r²SCAN run on F at the Σ3 (112)[1-10] symmetric tilt grain boundary in fcc Cu, substituting for Cu, 3.19 solute atoms per nm² (remark: the solute changed the boundary's structure) finished: min. F-Cu interatomic distance, d_min = 2.12 Å, F solute Bader net charge = -0.76 e, increase in normal expansion over the pure, solute-free grain boundary = 0.15 Å